Computed values

rev-vdW-DF2 predicts that the reaction CH3NC(CH3)NCH2* + O* → CH3NC(CH3)NCH* + OH* on Ru(10-15) (remark: not checked against measurements) has a reaction energy relative to isolated adsorbed species, without coadsorbate interactions of 0.34 eV.
r2SCAN+rVV10//rev-vdW-DF2 gives the decomposition of surface-bound CH3C(CH3)O to surface-bound CH3C(CH2)O and hydrogen adatom on Mo(110) (remark: not checked against measurements) a reaction energy relative to isolated adsorbed species, without coadsorbate interactions of -0.73 eV.
optB88-vdW//rev-vdW-DF2 gives the reaction iPr-dad* → 2 CH3CH(CH3)NCH* on Al/Ni-terminated NiAl(110) (iPr-dad: 1,4-diisopropyl-1,4-diazabutadiene) (remark: not checked against measurements) a reaction energy relative to isolated adsorbed species, without coadsorbate interactions of 0.16 eV.
RPBE//rev-vdW-DF2 gives the reaction Mo(NH2)(Cp)* + H* → Mo(NH2)* + CpH* on Mo/N-terminated β-Mo2N(001) (remark: this method puts whole depositions too far uphill) a reaction energy relative to isolated adsorbed species, without coadsorbate interactions of 1.04 eV.
optB88-vdW//r2SCAN+rVV10 gives the reaction O-H* + HfCp(NMe2)3 → O-Hf(C5H5)(NMe2)2* + HNMe2 (HfCp(NMe2)3 = (cyclopentadienyl)tris(dimethylamido)hafnium) at a full inhibitor layer of benzotriazole (bound by benzotriazole + OH* → C6H4N3* + H2O; 2.1 per nm²), less one molecule per cell, on a-SiO2 with a surface OH coverage of 4.1 per nm² (1.45 nm² cell) (remark: not checked against measurements; one patch of a glass that a learned potential made; the reference layer relaxed to a lower form; the slab has a lower form) a reaction energy from the separated reactants to the adsorbed products of -1.89 eV and a reaction energy including product desorption, relative to the separated reactants of -1.55 eV.
rev-vdW-DF2//r2SCAN+rVV10 predicts that the reaction OctSH → C8H17S* + H* (by S-H scission, opening one of the surface's Si-N bonds; OctSH = 1-octanethiol) on a-Si3N4 with 4.3 NH2/nm² and 4.3 NH/nm² (2.33 nm² cell) (remark: not checked against measurements; its edge-sharing tetrahedra may be unusually reactive; one patch of a glass that a learned potential made; the slab has a lower form) has a reaction energy from the separated reactants to the adsorbed products of -0.61 eV.
rev-vdW-DF2//r2SCAN+rVV10 predicts that the reaction Ru(tmm)(CO)3 → Ru(tmm)(CO)2* + CO* (Ru(tmm)(CO)3 = tricarbonyl(trimethylenemethane)ruthenium) at a full inhibitor layer of butanethiol (bound by BuSH → C4H9* + S* + ½ H2; 2.7 per nm²), less one molecule per cell, on pristine W(110) (1.48 nm² cell) (remark: not checked against measurements; the inhibitors move aside, over an unknown barrier) has a reaction energy from the separated reactants to the adsorbed products of -3.31 eV.
RPBE//rev-vdW-DF2 gives SiH2F(ads) → SiHF(ads) + H(ads) on Si-terminated TaSi2(10-12) (remark: not checked against measurements; the surface itself rearranges) a reaction energy relative to isolated adsorbed species, without coadsorbate interactions of -0.21 eV.
optB88-vdW//rev-vdW-DF2 gives the elementary step Co(CH2CHCH2)(CO)3* + * → Co(CH2CHCH2)(CO)2* + CO* on Si-terminated CoSi2(111) (remark: this method puts whole depositions too far uphill; an adsorbed state has a lower form, perhaps behind a barrier) a reaction energy relative to isolated adsorbed species, without coadsorbate interactions of -1.42 eV.
r2SCAN+rVV10 gives the reaction N-H* + N-Hf(NH2)3* → (N)2Hf(NH2)2* + NH3 (condensation; following N-H* + HfCl4 → N-HfCl3* + HCl and then N-HfCl3* + NH3 → N-HfCl2(NH2)* + HCl and then N-HfCl2(NH2)* + NH3 → N-HfCl(NH2)2* + HCl and then N-HfCl(NH2)2* + NH3 → N-Hf(NH2)3* + HCl; the grafted Hf is bonded to one NH and one NH2 of the surface) on AlN(10-10) passivated with NH2 on Al and H on N, one on each top-layer atom (0.93 nm² cell) (remark: not checked against measurements) a ΔE_rxn (separated products) of 1.50 eV, a reaction energy to separated products at the most favourable site found of -0.21 eV, an energy change of reaction up to the adsorbed products of 0.23 eV and an energy of desorption of the gaseous product of 1.27 eV.
RPBE//rev-vdW-DF2 gives Rh(CH2CHCH2)* -> Rh(CH2CCH2)* + H* on RhSi(011) with the MnP structure, Si-terminated, in the b < a < c setting (remark: this method puts whole depositions too far uphill) a reaction energy relative to isolated adsorbed species, without coadsorbate interactions of 0.92 eV.
rev-vdW-DF2 gives the elementary step Ti(NH2)F* → TiF* + NH2* on TiN(100) with mixed N/Ti termination (remark: this method puts whole depositions too far uphill) a reaction energy relative to isolated adsorbed species, without coadsorbate interactions of 1.92 eV.
optB88-vdW//rev-vdW-DF2 predicts that CH3CH2CH(ads) → CH3CH2C(ads) + H(ads) on Al-terminated Al3Ti(110) (remark: not checked against measurements) has a reaction energy relative to isolated adsorbed species, without coadsorbate interactions of 0.17 eV.
HSE06-D3(BJ)//r2SCAN+rVV10 predicts that the etch step (*Si)2(*SiF)CF → the surface without it + CF2(g) (CF2 leaving, with its neighbour's F; C in place of the reacting Si atom) on (2×1)-reconstructed Si(100) surface with each dimer atom capped by a single F (1.18 nm² cell) (remark: r2SCAN+rVV10 missed its lab check on desorption; for the first to leave a perfect terrace) has a ΔE_rxn (to separated products) of 6.28 eV.
RPBE//r2SCAN+rVV10 gives the reaction SiH3CH3(g) + H* → SiH2CH3* + H2(g) (exchange with a surface group; the two bonds swap partners) at a surface Ge atom next to Si on H-covered Si(001)-2×1 (2.36 nm² cell) (remark: not checked against measurements; a state may be no true minimum) a relative energy of the adsorbed product state before desorption (separated reactants = 0) of -0.06 eV and a volatile by-product desorption energy of 0.02 eV.
RPBE//rev-vdW-DF2 gives *C2H5 → *C2H4 + *H on t-WSi2(112) (tetragonal phase, Si-terminated) (remark: not checked against measurements) a reaction energy relative to isolated adsorbed species, without coadsorbate interactions of 0.41 eV.
optB88-vdW//rev-vdW-DF2 predicts that the reaction CCHCCHCO* → CHCCHC* + CO* on Rh(111) (remark: not checked against measurements) has a reaction energy relative to isolated adsorbed species, without coadsorbate interactions of -0.54 eV.
optB88-vdW//rev-vdW-DF2 predicts that the reaction Ti(CH3CH(CH3)O)(CH3C(CH3)O)* → Ti(CH3CH(CH3)O)* + CH3C(CH3)O* on Si-terminated C54-TiSi2(111) (remark: this method puts whole depositions too far uphill) has a reaction energy relative to isolated adsorbed species, without coadsorbate interactions of 0.14 eV.
ωB97M-V//r2SCAN+rVV10 gives the reaction Mo(NMe2)3* + H2 → MoH(NMe2)2* + HNMe2 on amorphous Al2O3 with 7.2 OH per nm², carrying the product of O-H* + Mo(NMe2)4 → O-Mo(NMe2)3* + HNMe2 (1.11 nm² cell) (remark: not checked against measurements; a structure isn't fully relaxed; one patch of a glass that a learned potential made; the path was followed in a higher electronic state; the precursor's own reaction is doubtful; the slab has a lower form) a reaction energy from the separated reactants to the adsorbed products of -0.70 eV.
PBE0-D3(BJ) on r2SCAN+rVV10 geometries gives the reaction Si-O + NH3 → Si-NH2 + H-O of one molecule with one Si-O bond in FSG (SiOF) with 7 at.% F (modeled as Si36F8O68) (at one 1.63 Å bond picked for a low transition state and for a low product, with the attacked Si bonded to 4 O, and the leaving O to 2 Si at an angle of 123° to the bond) (remark: the same calculation in r2SCAN+rVV10 missed its lab check on reaction energies; the glass is a bond-switching model) a ΔE_rxn (vs. free molecule + empty glass, negative = favourable) of -0.05 eV.
rev-vdW-DF2 predicts that the reaction H2* + F* → HF* + H* on Si-terminated hexagonal MoSi2(10-11) (remark: not checked against measurements) has a reaction energy relative to isolated adsorbed species, without coadsorbate interactions of 0.61 eV.
RPBE//rev-vdW-DF2 predicts that scission of CH3CH* into CH3C* and H* on the (011) face of IrSi terminated by Si (axes b < a < c) (remark: not checked against measurements) has a reaction energy relative to isolated adsorbed species, without coadsorbate interactions of 0.50 eV.
optB88-vdW//r2SCAN+rVV10 predicts that the reaction Ru(EtCp)2 → C14H17Ru* + H* (by C-H scission; Ru(EtCp)2 = bis(ethylcyclopentadienyl)ruthenium) at a full inhibitor layer of pyrrole (bound by pyrrole → C4H4N* + ½ H2; 4.0 per nm²) on pristine Cu(111) (1.48 nm² cell) (remark: not checked against measurements; a product has no bond to the surface, and might desorb) has a reaction energy from the separated reactants to the adsorbed products of -0.11 eV.
r2SCAN+rVV10 predicts that the reaction CH3* → CH2* + H* (decomposition of an adsorbed fragment; the group's H moves to a surface N atom that is three or more bonds from its site, and its C atom bonds to a surface Ga atom that is two bonds from its site) at two bonded surface atoms (Ga-CH3 and N-H) on otherwise adsorbate-free GaN(11-20) surface (1.14 nm² cell) (remark: not checked against measurements) has a reaction energy (negative = exothermic) of 1.58 eV and a reaction energy for forming the product at the most favourable site found of 0.45 eV.
rev-vdW-DF2 gives *AlCl2 → *AlCl + *Cl on the Al/Ir-terminated IrAl(110) facet (remark: this method puts whole depositions too far uphill) a reaction energy relative to isolated adsorbed species, without coadsorbate interactions of 0.11 eV.
optB88-vdW//rev-vdW-DF2 gives the surface reaction C2H4(ads) + O(ads) → CH2CH(ads) + OH(ads) on Ir(211) (remark: not checked against measurements) a reaction energy relative to isolated adsorbed species, without coadsorbate interactions of -0.05 eV.
RPBE//rev-vdW-DF2 gives the reaction Al(C2H5)2(acac)* → Al(C2H5)(acac)* + C2H5* on Al/Rh-terminated RhAl(110) (acac: acetylacetonate) (remark: this method puts whole depositions too far uphill) a reaction energy relative to isolated adsorbed species, without coadsorbate interactions of -0.46 eV.
RPBE//rev-vdW-DF2 predicts that the reaction CN* → C* + N* on Al-terminated Al3Ta(110) (remark: not checked against measurements) has a reaction energy relative to isolated adsorbed species, without coadsorbate interactions of 0.51 eV.
RPBE//rev-vdW-DF2 gives the decomposition of surface-bound CH2NC(CH3)NC to surface-bound CHNC(CH3)NC and hydrogen adatom on Ni(111) (remark: not checked against measurements) a reaction energy relative to isolated adsorbed species, without coadsorbate interactions of -0.06 eV.
RPBE//r2SCAN+rVV10 gives the reaction O-H* + O-Zr(NEtMe)3* → (O)2Zr(NEtMe)2* + HNEtMe (later ligand exchange; following O-H* + Zr(NEtMe)4 → O-Zr(NEtMe)3* + HNEtMe; the grafted Zr is bonded to two O of the surface) on hydroxylated m-ZrO2(-111) with 4.5 bridging OH groups per nm² (1.33 nm² cell) (remark: not checked against measurements) a reaction energy to separated products at the most favourable site found of -0.77 eV and an energy change of reaction up to the adsorbed products of -0.05 eV.
r2SCAN+rVV10 predicts that the reaction O-H* + MoCl5 → O-MoCl4* + HCl at a full inhibitor layer of 3-hexyne (bound by hexyne + H* → C6H11*; 2.7 per nm²), less one molecule per cell, on amorphous MoO3 with 4.1 OH per nm² (a model of molybdenum's native oxide) (1.46 nm² cell) (remark: not checked against measurements; one patch of a glass that a learned potential made) has a reaction energy including product desorption, relative to the separated reactants of -0.12 eV.